First-principles data

1. polar orthorhombic (Pca21) HfO2 with Si on 6.25% of the cation sites, (001) film at -3% biaxial strain, one quasi-random Hf30Si2O64 cell, single domain, axis 1 the long one and 3 along the polarization as counted from fluorite: r2SCAN (remark: not checked against measurements) 31 component of the piezoelectric stress tensor e -0.92 C/m2, 32 component of the piezoelectric stress tensor e -1.60 C/m2, 15 component of the piezoelectric stress tensor e 0.00 C/m2, 24 component of the piezoelectric stress tensor e 0.84 C/m2
2. polar orthorhombic (Pca21) Hf0.5Zr0.5O2 with Y on 6.25% of the cation sites and compensating vacancies on 1.56% of the O sites, Hf15Zr15Y2O63 SQS (one configuration), (001) film, in-plane strain -3% biaxial, single domain, long axis labelled 1, polarization axis labelled 3 with its sense taken from the fluorite parent: LDA (remark: not checked against measurements) 31 component of the piezoelectric stress tensor e -0.05 C/m2, 32 component of the piezoelectric stress tensor e -1.88 C/m2, 15 component of the piezoelectric stress tensor e 0.16 C/m2, 24 component of the piezoelectric stress tensor e 0.95 C/m2
3. polar orthorhombic (Pca21) Hf0.5Zr0.5O2 with Mg on 3.12% of the cation sites and compensating vacancies on 1.56% of the O sites, (001) film at -3% biaxial strain, one quasi-random Zr16Hf15MgO63 cell, single domain, axis 1 the long one and 3 along the polarization as counted from fluorite: r2SCAN (remark: not checked against measurements) 31 component of the piezoelectric stress tensor e -0.36 C/m2, 32 component of the piezoelectric stress tensor e -1.77 C/m2, 15 component of the piezoelectric stress tensor e 0.05 C/m2, 24 component of the piezoelectric stress tensor e 0.90 C/m2
4. polar orthorhombic (Pca21) Hf0.5Zr0.5O2 with Be on 3.12% of the cation sites and compensating vacancies on 1.56% of the O sites, Zr16Hf15BeO63 SQS (one configuration), (001) film, in-plane strain -2% biaxial, single domain, long axis labelled 1, polarization axis labelled 3 with its sense taken from the fluorite parent: LDA (remark: not checked against measurements) 31 component of the piezoelectric stress tensor e -0.78 C/m2, 32 component of the piezoelectric stress tensor e -1.97 C/m2, 15 component of the piezoelectric stress tensor e -0.08 C/m2, 24 component of the piezoelectric stress tensor e 0.87 C/m2
5. (Ca, Si)-codoped w-AlN with Ca on 16.7% and Si on 16.7% of cation sites, (0001) film, εxx = εyy = -3%, single SQS cell (Al32Ca8Si8N48), single ferroelectric domain: r2SCAN+rVV10 (remark: not checked against measurements) 31 component of the piezoelectric stress tensor e -0.80 C/m2, 15 component of the piezoelectric stress tensor e -0.59 C/m2, substrate-clamped piezoelectric coefficient (e31,f) -0.95 C/m2
6. polar orthorhombic (Pca21) Hf0.5Zr0.5O2 with Ti on 12.5% of the cation sites, stress-free, one quasi-random Hf14Zr14Ti4O64 cell, single domain, axis 1 the long one and 3 along the polarization as counted from fluorite: r2SCAN (remark: not checked against measurements) 31 component of the piezoelectric stress tensor e -4.13 C/m2, 32 component of the piezoelectric stress tensor e -2.67 C/m2, 15 component of the piezoelectric stress tensor e -0.62 C/m2, 24 component of the piezoelectric stress tensor e 0.63 C/m2
7. polar orthorhombic (Pca21) ZrO2 with Sc on 18.8% of the cation sites and compensating vacancies on 4.69% of the O sites, cell and ions relaxed to zero stress, single Zr26Sc6O61 SQS cell, single-domain state, 1 along the long axis, 3 along P measured from the fluorite phase: HSE06 (remark: not checked against measurements; the polar phase is strongly distorted; a more distorted form of the stress-free polar phase is lower) 31 component of the piezoelectric stress tensor e 0.67 C/m2, 32 component of the piezoelectric stress tensor e -0.96 C/m2, 15 component of the piezoelectric stress tensor e 0.16 C/m2, 24 component of the piezoelectric stress tensor e 1.06 C/m2
8. Te-doped polar orthorhombic HfO2 (Pca2₁) with Te on 12.5% of cation sites, cell and ions relaxed to zero stress, single Hf28Te4O64 SQS cell, single-domain state, 1 along the long axis, 3 along P measured from the fluorite phase: LDA (remark: not checked against measurements) 31 component of the piezoelectric stress tensor e -1.40 C/m2, 32 component of the piezoelectric stress tensor e -1.17 C/m2, 15 component of the piezoelectric stress tensor e -0.31 C/m2, 24 component of the piezoelectric stress tensor e 0.57 C/m2